First-principles data

Crystal & Symmetry & System & Functional & Remark & Result \\
\hline
Sr$_2$OTe & P4/nmm & neutral interstitial O, 32-site supercell & HSE06 & - & largest shift of a host atom 0.275 Å \\
matlockite-type BaFI & P4/nmm & S substituting for I, 25% S & SCAN & - & net spin moment of the cell 1 μB; largest spin moment on one atom 0.523 μB \\
La2Au6Al & P-3m1 & (11-20) surface, 9.4 Å film & SevenNet-l3i5 (machine-learned potential) & - & surface energy 0.71 J/m² \\
Pt$_3$CuAl$_2$ & P4/mmm & (110) slab, t$_{film}$ = 6.0 Å & r2SCAN+SOC & doubtful & density of states within about 0.2 eV of the Fermi level 0.470 states/eV per atom \\
Zr$_4$Ag & I4/mmm & neutral Zr-on-Ag antisite, Zr-rich limit, 25-atom supercell & r2SCAN+SOC & - & formation energy 1.25 eV \\
LaCuS2 & P3m1 & (11-20) surface, 6.1 Å film & r2SCAN & - & ionization potential 4.17 eV \\
HgGa$_4$Sb$_4$Te & R3m & (11$\bar{2}$0) slab, t$_{film}$ = 6.5 Å & HSE06 & - & electron affinity 4.32 eV \\
Cu$_2$SiTe$_3$ & Cm & - & BEEF-vdW & - & volume 27.4 Å³ per atom \\
Ba6SbAsCl2Br4 & I4/mmm & - & TM & - & hole mass (harmonic mean over directions) 0.335 m_e; energy of mixing from Ba3AsClBr2 and Ba3SbClBr2 in the P4/mmm structure -2.741 meV/atom \\
Yb$_2$Sn & P6$_3$/mmc & neutral Sn-on-Yb antisite (11-fold site), Sn-rich limit, 36-atom supercell & SCAN & doubtful: it includes the strain energy of another functional's geometry & formation energy -0.10 eV \\
RbLiSnCl$_6$ & P312 & (11$\bar{2}$0) slab, t$_{film}$ = 13.0 Å & SevenNet-0 (machine-learned potential) & - & surface energy 0.17 J/m² \\
Ag3Sn4 & C2/m & (001) surface, 11.1 Å film & SevenNet-l3i5 (machine-learned potential) & - & surface energy 0.48 J/m² \\
Sr2YS3 & P-3m1 & (11-20) surface, 8.1 Å film & r2SCAN+D3(BJ) & - & surface energy 1.15 J/m² \\
ScFe$_4$P$_2$ & P4$_2$/mnm & - & PBEsol+DMFT & - & largest lasting moment of a d shell in the paramagnet 0.480 μB; largest instantaneous moment of a d shell 1.787 μB; mass enhancement of the quasiparticles 1.605 \\
Fe$_6$Co & R$\bar{3}$ & (11$\bar{2}$0) slab, t$_{film}$ = 5.2 Å & PBEsol & - & density of states within about 0.2 eV of the Fermi level 1.080 states/eV per atom; spin polarisation near the Fermi level -48.40 %; largest spin moment on one atom 2.791 μB \\
strontium iodide & R$\bar{3}$m & two-dimensional structure, 3L & r2SCAN+D4 & - & mean electron effective mass 0.58 electron masses \\
FeNiZn$_2$ & P4/mmm & (110) slab, t$_{film}$ = 7.4 Å & PBEsol & - & surface energy 1.91 J/m² \\
La$_2$Co$_4$Ge$_3$As & P4mm & neutral interstitial As, 30-site supercell & PBEsol & - & density of states within about 0.4 eV of the Fermi level 0.719 states/eV per atom; spin polarisation near the Fermi level 3.52 %; net spin moment of the cell 6.189 μB; largest spin moment on one atom 0.716 μB \\
Bi$_3$Te$_2$Se$_2$ & C2/m & - & r2SCAN+SOC & - & density of states within about 0.2 eV of the Fermi level 0.334 states/eV per atom \\
Cs$_3$Ag$_2$Cl$_3$Br$_2$ & I4/mmm & - & HSE06 & - & volume 38.0 Å³ per atom \\
Hf2Zr2S5Te3 & P1 & neutral S vacancy (site 2 of 5), 24-atom cell, from the pure elements & rVV10 & doubtful: it relaxed to a cell whose proportions differ from the given one's by over 8% & formation energy 3.95 eV \\
Zr$_4$AsSe$_5$ & C2/m & - & r2SCAN & - & lattice constant a 16.58 Å; lattice constant b 3.816 Å; lattice constant c 7.690 Å; density 5.822 g/cm³; mean distance to the nearest neighbour 2.683 Å; β of the conventional cell 101.9 ° \\
MoCu5 & P4/mmm & Pd substituting for Cu (site 2 of 3), 1 in 45 & r2SCAN & - & lattice constant a 2.560 Å; lattice constant c 11.20 Å; mean distance from the doped site to its 12 nearest neighbours 2.582 Å; change in volume per atom 0.601 % \\
La$_3$RuIn & - & (10$\bar{1}$0)-oriented film, roughly 13 angstroms thick, using the ordered phase's crystallographic axes & PBEsol & - & density of states within about 0.2 eV of the Fermi level 0.868 states/eV per atom \\